DyCuPb in No. 186 was studied in HSE12 (remark: doubtful: the cell isn't fully relaxed), where its density of states within about 0.2 eV of the Fermi energy equals 1.389 states/eV per atom, its spin polarization P close to the Fermi level equals -84.70 % and its largest atomic spin magnetic moment equals 4.577 μ_B. PbGeP₂ in No. 122 was studied in GGA-PBEsol, where its average volume per atom equals 22.9 Å³ per atom. HgZn4SeTe4 in Cm (at 3 GPa) was studied in Stillinger-Weber (force field), where its average volume per atom equals 26.9 Å³ per atom. Within HSEsol+SOC, La₂Ag₃Al₄Ge in No. 115 is found to have a computed band gap of 0.00 eV.